DFT results

Calculations on Te on O's site in monoclinic HfO2 in P21/c (charge -1, spin 1/2, on the O site with 3 Hf at a mean 2.08 Å, about C1 symmetry, nucleus: O with 4 Hf at 2.10 to 2.27 Å, 2.1 Å from the atom with the most spin) with HSE06 yield a ¹⁷O HFC principal value A$_{ii}$ (lowest in magnitude) of 6.69 MHz, a ¹⁷O A-tensor eigenvalue of intermediate magnitude of 9.86 MHz, a largest-magnitude principal value of the ¹⁷O hyperfine tensor of -12.2 MHz and a core-polarization contribution to the ¹⁷O isotropic hyperfine coupling constant of 2.95 MHz. With HSE06, we obtain for a pair made of Sc on the Zr site and Ga on the Zr site in monoclinic O$_{2}$Zr in No. 14 (charge -1, spin 1/2, about C1 symmetry, nucleus: O with 1 Ga at 2.11 Å, 1 Zr at 2.28 Å and 1 Sc at 2.29 Å, with the most spin) (remark: this charge is never the stable one) a ¹⁷O HFC principal value A$_{ii}$ (lowest in magnitude) of 81.8 MHz, a ¹⁷O A-tensor eigenvalue of intermediate magnitude of 84.4 MHz, a largest-magnitude principal value of the ¹⁷O hyperfine tensor of -310 MHz and a core-polarization contribution to the ¹⁷O isotropic hyperfine coupling constant of 112 MHz.